compound	space group	system	functional	remark	result
Cr$_3$Se$_8$	R$\bar{3}$	neutral Se-on-Cr antisite defect ($\mathrm{Se_{Cr}}$), 33-atom host supercell	DFT (PBEsol)	-	average outward movement of the atoms coordinating the defect site 0.212 Å; maximum host-atom displacement Δr$_{max}$ 0.224 Å
Mg$_2$Pd$_2$Ag$_3$Au$_9$	C2	-	DFT (PBEsol)	-	average DOS within approximately ±0.4 eV of the Fermi level 0.335 states/eV per atom; ΔE$_{mix}$ vs. I4/mmm MgPdAu$_6$ and I4/mmm MgPdAg$_6$ -10.39 meV per atom
(100) BaZn$_2$Bi$_2$ surface	I4/mmm	t$_{film}$ = 10.0 Å	r2SCAN meta-GGA	-	surface energy γ 0.37 J/m²
LaTa2Ir2	I4/mmm	Ni substituting for Ir, 25% Ni	r2SCAN meta-GGA	-	average DOS within approximately ±0.4 eV of the Fermi level 0.691 states/eV per atom
SnFBr	P21/m	sheet, 3 layers	rVV10	-	electron affinity χ 2.58 eV
(010) In$_4$AlPSb$_4$ surface	Imm2	t$_{film}$ = 11.2 Å	HSE06 hybrid DFT	-	theoretical VBM–CBM gap 0.96 eV
Fe5Pt4Pd	P4/mmm	-	r2SCAN meta-GGA	-	formation energy from the elements -0.30 eV per atom
Ba3Cr2O8	R-3m	W substituting for Cr, 1 in 4	r2SCAN meta-GGA	-	average DOS within approximately ±0.4 eV of the Fermi level 0.296 states/eV per atom; electron spin polarization in an energy window around E$_F$ 100 %; total spin magnetic moment of the cell 4 Bohr magnetons; largest on-site spin moment 1.335 Bohr magnetons
(11$\bar{2}$0) ZrNiAuAl surface	P$\bar{3}$m1	t$_{film}$ = 10.6 Å	r2SCAN+rVV10	-	surface energy γ 2.05 J/m²
WMn2Ga	Fm-3m	(110) surface, 6.2 Å film	HSE06 hybrid DFT	doubtful: it includes the strain energy of another functional's geometry	surface energy γ 0.39 J/m²
LaPd$_8$In$_2$	P$\bar{1}$	-	r2SCAN meta-GGA	-	formation energy from the elements -0.56 eV per atom
Hf$_2$FePtSb$_2$	I$\bar{4}$2d	-	HSE06 hybrid DFT	doubtful: it includes the strain energy of another functional's geometry	formation energy from the elements -0.68 eV per atom
A15 Mo3Sn	Pm-3n	-	MS-B86bl	-	average DOS within approximately ±0.4 eV of the Fermi level 0.569 states/eV per atom
La2ZnTiO6	P21/c	S substituting for O (site 3 of 3), 1 in 24	MACE-MPA-0 (machine-learned potential)	-	substitutional energy 3.63 eV
(11$\bar{2}$0) CsMnBiCl$_6$ surface	P312	t$_{film}$ = 6.8 Å	HISS	-	theoretical VBM–CBM gap 5.31 eV
HoAsO4	I41/amd	-	HSEsol	-	net magnetic moment μ 0.67 μB/atom
Cl₆InNiRb(112̄0)	P312, no. 149	9.5 Å thick	r2SCAN meta-GGA	-	electron affinity χ 4.89 eV
Hf2Ta2CN3	P-3m1	(11-20) surface, 6.1 Å film	AM05	doubtful: it includes the strain energy of another functional's geometry	surface energy γ 3.06 J/m²
Cd$_4$SiSe$_6$	Cc	In-for-Si substitution ($\mathrm{In_{Si}}$), substituted fraction x = 1/4	DFT (PBEsol)	-	substitutional energy 1.56 eV
(010) LaPd$_2$Sn$_2$ surface	C2/m	t$_{film}$ = 10.2 Å	HSE06 hybrid DFT	doubtful: it includes the strain energy of another functional's geometry	surface energy γ 1.17 J/m²
CaRu$_2$GeAs	I4mm	-	DFT-LDA	doubtful: it includes the strain energy of another functional's geometry	formation energy from the elements -0.60 eV per atom
(10$\bar{1}$0) La$_3$Rh$_2$NiSn$_3$ surface	P$\bar{6}$2m	t$_{film}$ = 19.4 Å	DFT-LDA	-	average DOS within approximately ±0.2 eV of the Fermi level 0.622 states/eV per atom
Ti$_3$In	Fm$\bar{3}$m	-	AM05	-	average DOS within approximately ±0.2 eV of the Fermi level 1.465 states/eV per atom; Fermi-surface average of v$_F$ 1.814 10⁵ m/s; electron spin polarization in an energy window around E$_F$ 0.44 %; largest on-site spin moment 0.829 Bohr magnetons
Hf4SSe5Te2	P3m1	neutral Te-on-Se antisite (site 2 of 5), 36-atom cell, from the pure elements	rev-vdW-DF2	-	E$_f$ 0.91 eV